First-principles data

Crystal & Symmetry & Case & Method & Remark & E$_{surf}$ [J/m2] & measured \\
\hline
rock-salt SnSe & Fm-3m & (001) surface, 8.9 Å film & DFT-LDA & - & 0.37 & - \\
ordered W$_{0.5}$Mo$_{0.5}$Si$_2$(110) surface & #123 & slab thickness = 9.1 Å & DFT (PBE) & - & 2.20 & - \\
GaSb(100) surface & #119 & slab thickness = 16.6 Å & DFT (PBE) & - & 0.32 & - \\
NbW$_3$Ti$_2$C$_6$(010) surface & #12 & slab thickness = 13.8 Å & PET-OMAD-S (machine-learned potential) & - & 3.00 & - \\
NiSb2 & Pnnm & (010) surface, 9.5 Å film & DFT (PBE) & - & 0.72 & - \\
Cu(111) surface & - & slab thickness = 8.4 Å & MACE-MPA-0 (machine-learned potential) & - & 1.22 & Cu (Fm-3m): mean surface energy = 1.725 J/m² (crystal-vapour) \\
C54 TiGe$_2$(100) surface & #70 & slab thickness = 6.2 Å & DFT (PBEsol) & - & 1.83 & - \\
In$_2$AlNSb$_2$(100) surface & #119 & slab thickness = 8.2 Å & DFT (r2SCAN) & doubtful: it includes the strain energy of another functional's geometry & 0.39 & - \\
γ-SnF2 & P41212 & (001) surface, 12.4 Å film & DFT (PBEsol) & - & 0.12 & - \\
tetragonal WSi2 & I4/mmm & (110) surface, 6.8 Å film & PET-OMat-S (machine-learned potential) & - & 2.08 & - \\
LiMnPO$_4$(100) surface & #82 & slab thickness = 9.7 Å & PET-OMat-S (machine-learned potential) & - & 0.60 & - \\
TiWO$_5$(100) surface & #31 & slab thickness = 9.4 Å & PET-MAD-S 1.6 (machine-learned potential) & - & 0.81 & - \\